DFT results

MnFeNi₄Ga₂ in P4/mmm, uniaxially strained by +1% along [001] / HISS (remark: doubtful: it relaxed to a cell whose proportions differ from the given one's by over 8%) / electronic density of states near the Fermi level (within about 0.2 eV): 0.185 states/eV per atom / DOS spin polarization near E_F: 28.95 % / largest local spin magnetic moment μ_spin: 4.195 μ_B / E_strain: 0.275 meV atom⁻¹ / uniaxial stress σ (positive in tension): 1.181 GPa